Computed values

HSE06@PBE gives ordered W0.75Mo0.25O3 in P4, tetragonal ((001)-plane biaxial strain: +2%) a theoretical energy band gap of 1.8 eV.
GGA-PBEsol predicts that ordered Co2Si0.75Ge0.25 in Pm, monoclinic (-2% [010] uniaxial strain) has a lattice constant a of 4.869 Å, a cell parameter along the b axis of 3.618 Å, a unit-cell edge length c of 7.078 Å, a calculated density of 8.369 g cm⁻³, an average nearest-neighbour interatomic distance of 2.280 Å and a shortest bond length from Ge to its first coordination sphere of 2.302 Å.
PBE+U gives BaCr4O9 in P-6c2 a formation energy per atom of -2.2 eV per atom.
GGA-PBE predicts that ordered Hf0.75Zr0.25N in Pm-3m, cubic has an electronic density of states near the Fermi level (within about 0.2 eV) of 0.330 states/eV per atom, a G_VRH of 154.1 GPa, an E_Hill of 387.3 GPa, a single-crystal elastic constant C11 of 567.9 GPa, a single-crystal elastic constant C12 of 113.4 GPa and a single-crystal elastic constant C44 of 118.3 GPa.
r²SCAN predicts that MoVTe4 (molybdenum vanadium telluride) in P-6m2, hexagonal ((0001)-plane biaxial strain: +0.75%) has a theoretical energy band gap of 0.0 eV.
GGA-PBEsol predicts that Ge2HfTiO6 in I4mm has an electron band mass of 0.44 m_e.
AM05 gives bcc Fe a magnetization M of 2.1 μB/atom. Experiment gives it a saturation moment per atom of 2.22 μB (ground state).
PET-OMat-S (machine-learned potential) predicts that SnPbSi14 (tin lead silicide) in P-42m, tetragonal (in the unit cell of SnGeSi14) has a lowest zone-centre optic mode frequency (negative when imaginary) of 61.46 1/cm.